When a surface O atom (bonded to H and 2 Al, and to Ta of the adsorbate; donating 2 H bonds to O; 0.2 Å above the adsorbate-free surface's top heavy atom) beside intact adsorbed Ta(NtBu)(NMe2)3 on hydroxylated α-Al2O3 (0001) facet with bridge-bonded OH at a surface concentration of 15.3/nm² (surface coverage 0.73 nm⁻²) is calculated with PBEsol ΔSCF on r2SCAN+rVV10 geometries (remark: its lab check passed, but had no case like this), the binding energy Eb of the oxygen 1s level with respect to the vacuum level of the surface without adsorbates (calibrated to one measured line) is 535.49 eV and the binding energy offset of the oxygen 1s photoemission peak from the substrate's own peak is 1.15 eV. We ran r2SCAN ΔSCF on r2SCAN+rVV10 geometries on an O atom (in CH3O3Zn; bonded to C, O and Zn) of the adsorbed product of the step O-ZnMe* + O3 → O-Zn(OOOMe)* (earlier: ZnMe2 binds at O-H and loses Me as CH4) on α-cristobalite SiO2(101) surface with 4.9 single silanol groups per nm² (surface coverage 0.61 nm⁻²) (remark: its lab check passed, but had no case like this; the product may have lower forms; less sure, as electrons probably drifted into a level that the hole pulls down) and found that its binding energy Eb of the oxygen 1s level with respect to the vacuum level of the surface without adsorbates (calibrated to one measured line) is 539.78 eV, its binding energy offset of the oxygen 1s photoemission peak from the substrate's own peak is 1.81 eV and its final-state (screening) contribution to the O 1s binding energy shift from the substrate line is -0.45 eV. When an O atom (bonded to H and Si, and to Ir of the surface) of intact adsorbed SiMe3(OH) on clean (111) surface of iridium (surface coverage 0.98 nm⁻²) is calculated with r2SCAN ΔSCF on r2SCAN+rVV10 geometries (remark: its lab check passed, but had no case like this), the O 1s binding energy (referenced to the Fermi level, calibrated to one measured line) is 532.17 eV. When a surface O atom (bonded to H and 2 Zn; 0.2 Å above the adsorbate-free surface's top heavy atom) beside intact adsorbed SiMe2(NMe2)2 on (0001)-oriented wurtzite-phase ZnO, surface-hydroxylated to 5.6 bridging OH groups/nm² (surface coverage 0.92 nm⁻²) is calculated with r2SCAN ΔSCF on r2SCAN+rVV10 geometries (remark: its lab check passed, but had no case like this; the slab has an unscreened polarization field; the slab's own field lowers the top's lines by roughly 0.2 eV against the substrate's; a bond of the surface opens), the binding energy Eb of the oxygen 1s level with respect to the vacuum level of the surface without adsorbates (calibrated to one measured line) is 533.88 eV, the binding energy offset of the oxygen 1s photoemission peak from the substrate's own peak is 0.60 eV and the initial-state O 1s chemical shift referenced to the substrate signal is -0.37 eV. When a surface O atom (bonded to 2 Hf, and to Ru of the adsorbate; level with the adsorbate-free surface's top heavy atom) beside intact adsorbed Ru(EtCp)2 on clean monoclinic HfO2(001) slab (surface coverage 0.95 nm⁻²) is calculated with r2SCAN ΔSCF on r2SCAN+rVV10 geometries (remark: its lab check passed, but had no case like this; the surface is metastable, as it has a lower form; partly dissociated, with a bond stretched by over 18%; a bond of the surface opens), the binding energy Eb of the oxygen 1s level with respect to the vacuum level of the surface without adsorbates (calibrated to one measured line) is 535.67 eV, the binding energy offset of the oxygen 1s photoemission peak from the substrate's own peak is -0.38 eV, the initial-state O 1s chemical shift referenced to the substrate signal is -0.20 eV and the final-state (screening) contribution to the O 1s binding energy shift from the substrate line is -0.18 eV. When a surface O atom (bonded to H and 2 La, and to Hf of the adsorbate; 0.2 Å above the adsorbate-free surface's top heavy atom) beside the adsorbed product of the step O-Hf(NEtMe)3* + H2O → O-Hf(NEtMe)2(OH)* + HNEtMe (earlier: Hf(NEtMe)4 binds at O-H and loses NEtMe as HNEtMe) on hydroxylated hexagonal La2O3(0001), with 10.0 OH per nm² (coverage 0.83 per nm²) is calculated with r2SCAN ΔSCF on r2SCAN+rVV10 geometries (remark: its lab check passed, but had no case like this; one of several forms of this termination; the surface is metastable, as it has a lower form; the product may have lower forms; a little less sure, as it converged slowly), the binding energy Eb of the oxygen 1s level with respect to the vacuum level of the surface without adsorbates (calibrated to one measured line) is 535.10 eV. When an O atom (bonded to 1 Zr at 2.12 Å, 2 W at 2.15 to 2.17 Å and 1 La at 2.53 Å; bonded to the added La; 1.5 Å outside the electrode's outer plane that the polarization points towards) at La on Zr's site (2.7 Å into the orthorhombic Hf0.5Zr0.5O2 from the electrode's outer plane that the polarization points towards) in a stack of W(001)/o-Hf0.5Zr0.5O2/W(001) capacitor with an excess of 6.0 O/nm² is calculated with PBEsol ΔSCF on r2SCAN geometries (remark: atoms' shifts narrowly missed their lab check; one small model of the interface; the stack has a lower, rebuilt form; includes a wider rearrangement of the stack; the oxide's binding energies are probably too high), the O 1s BE (vs. EF, calibrated to one measured line) is 530.87 eV. We ran r2SCAN ΔSCF on r2SCAN+rVV10 geometries on an O atom (in a molecule with no bond to the surface; bonded to H and S; donating an H bond to O) of intact adsorbed MeSO3H on Si(100)-(2×1), with one OH and one H on each dimer, and every OH on the same side of the row (coverage 0.85 per nm²) (remark: its lab check passed, but had no case like this; the surface is metastable, as it has a lower form; at best metastable, as a reacted form is lower) and found that its binding energy Eb of the oxygen 1s level with respect to the vacuum level of the surface without adsorbates (calibrated to one measured line) is 538.18 eV. When an O atom (in C12H10Co2O6; bonded to C; one of 4 alike) of reacted dicobalt hexacarbonyl tert-butylacetylene (rearranged) on clean monoclinic ZrO2(-111) slab (surface coverage 0.75 nm⁻²) is calculated with r2SCAN ΔSCF on r2SCAN+rVV10 geometries (remark: its lab check passed, but had no case like this; other products may be lower; less sure, as electrons probably drifted into a level that the hole pulls down), the binding energy Eb of the oxygen 1s level with respect to the vacuum level of the surface without adsorbates (calibrated to one measured line) is 538.98 eV, the binding energy offset of the oxygen 1s photoemission peak from the substrate's own peak is 3.83 eV and the final-state (screening) contribution to the O 1s binding energy shift from the substrate line is 0.75 eV. When an O atom (bonded to N, and to Mo of the surface) of intact adsorbed Co(CO)3(NO) on clean (110) surface of molybdenum (surface coverage 0.89 nm⁻²) is calculated with PBEsol ΔSCF on r2SCAN+rVV10 geometries (remark: its lab check passed, but had no case like this), the O 1s binding energy (referenced to the Fermi level, calibrated to one measured line) is 530.76 eV. We ran RPBE ΔSCF on r2SCAN+rVV10 geometries on an O atom (bonded to C; one of 3 alike) of intact adsorbed Co(CO)3(NO) on clean (111) surface of rhodium (surface coverage 1.01 nm⁻²) (remark: its lab check passed, but had no case like this; at best metastable, as a reacted form is lower) and found that its O 1s binding energy (referenced to the Fermi level, calibrated to one measured line) is 531.25 eV. We ran PBEsol ΔSCF on r2SCAN geometries on an O atom (bonded to 2 Si at 1.62 to 1.65 Å with an angle of 141°; 1.9 Å from the defect's centre; 3.3 Å into the amorphous SiO2 from the electrode's outer plane) at an O vacancy (1.7 Å into the amorphous SiO2 from the electrode's outer plane) in a stack of W(110)/a-SiO2/W(110) stack with 1.8 extra O atoms per nm² (remark: atoms' shifts narrowly missed their lab check; one small model of the interface; the stack has a lower, rebuilt form; the oxide's binding energies are probably too high) and found that its O 1s BE (vs. EF, calibrated to one measured line) is 531.99 eV. When a surface O atom (bonded to 2 Ta, and to Ta of the adsorbate; 1.9 Å below the adsorbate-free surface's top heavy atom) beside the adsorbed product of the step O-H* + O-Ta(NMe2)4* → (O)2Ta(NMe2)3* + HNMe2 (earlier: Ta(NMe2)5 binds at O-H and loses NMe2 as HNMe2) on amorphous Ta2O5 with 4.7 OH per nm² (coverage 0.79 per nm²) is calculated with HSE06 ΔSCF on r2SCAN+rVV10 geometries (remark: its lab check passed, but had no case like this; one small patch, and a learned potential made the glass; the surface is metastable, as it has a lower form; the product may have lower forms), the binding energy Eb of the oxygen 1s level with respect to the vacuum level of the surface without adsorbates (calibrated to one measured line) is 535.78 eV and the binding energy offset of the oxygen 1s photoemission peak from the substrate's own peak is 0.46 eV. We ran PBEsol ΔSCF on r2SCAN+rVV10 geometries on an O atom (in C3H6O; bonded to C, and to Ti of the surface; accepting an H bond from O) of reacted acetone (turned into C3H7O2 (with OH from the slab, on Ti)) on hydroxylated anatase TiO2(001), with 4.7 terminal OH per nm² (coverage 0.78 per nm²) (remark: the real surface's full reconstruction is left out; other products may be lower) and found that its binding energy Eb of the oxygen 1s level with respect to the vacuum level of the surface without adsorbates (calibrated to one measured line) is 536.86 eV and its binding energy offset of the oxygen 1s photoemission peak from the substrate's own peak is 1.17 eV. When an O atom (in C5MoO5; bonded to C; O-C 1.16 Å; one of 3 alike) of reacted Mo(CO)6 (split into C5MoO5 (on Pt) and CO (on Pt)) on bare Pt(111) (coverage 0.94 per nm²) is calculated with RPBE ΔSCF on r2SCAN+rVV10 geometries (remark: its lab check passed, but had no case like this; other products may be lower), the O 1s binding energy (referenced to the Fermi level, calibrated to one measured line) is 530.99 eV. When an O atom (bonded to 2 Al at 1.77 to 1.87 Å and 1 W at 2.53 Å; bonded to the added W; 4.6 Å into the amorphous Al2O3 from the electrode's outer plane) at W on Al's site (2.4 Å into the amorphous Al2O3 from the electrode's outer plane) in a stack of W(110)/a-Al2O3/W(110) stack with 6.2 extra O atoms per nm² is calculated with LAK ΔSCF on r2SCAN geometries (remark: atoms' shifts narrowly missed their lab check; one small model of the interface; the stack has a lower, rebuilt form; includes a wider rearrangement of the stack; the oxide's binding energies are probably too high), the O 1s BE (vs. EF, calibrated to one measured line) is 529.95 eV.